According to MS2, tetragonal sodium beryllium arsenide NaBeAs in P4/nmm, tetragonal (remark: doubtful) has an electron effective mass m* of 0.46 m₀.